First-principles data

| crystal | symmetry | system | theory | result |
|---|---|---|---|---|
| 4H-SiC | - | defect pair of a F interstitial defect and a B-for-C substitution, 4H polytype, charge +4, Cs symmetry, atom: the defect's F, with 2 Si as neighbours | r²SCAN | single-atom (Einstein) wavenumber (stiffest axis, with all other atoms held) 464 cm-1; single-atom (Einstein) wavenumber (middle axis, with all other atoms held) 271 cm-1; single-atom (Einstein) wavenumber (softest axis, with all other atoms held) 258 cm-1 |
| beta-Ga2O3 | C2/m, #12 | defect pair of the O self-interstitial and a Si-for-Ga substitution, charge +1, at a 4-fold site of Ga and a 3-fold site of O, Cs symmetry, atom: the defect's Si, with 4 O as neighbours | r²SCAN | single-atom (Einstein) wavenumber (stiffest axis, with all other atoms held) 686 cm-1; single-atom (Einstein) wavenumber (middle axis, with all other atoms held) 677 cm-1; single-atom (Einstein) wavenumber (softest axis, with all other atoms held) 602 cm-1 |
| h-BN | P63/mmc | O on N's site next to interstitial H, at the measured lattice, charge 0, Cs symmetry, atom: the defect's H, with 1 B as neighbours | r²SCAN | single-atom (Einstein) wavenumber (stiffest axis, with all other atoms held) 2564 cm-1; single-atom (Einstein) wavenumber (middle axis, with all other atoms held) 1125 cm-1; single-atom (Einstein) wavenumber (softest axis, with all other atoms held) 1038 cm-1 |
| AlN | - | P-for-Al substitution, charge -2, Cs symmetry, atom: the defect's P, with 2 N and 2 Al as neighbours | PBEsol at r²SCAN's lattice | single-atom (Einstein) wavenumber (stiffest axis, with all other atoms held) 385 cm-1 |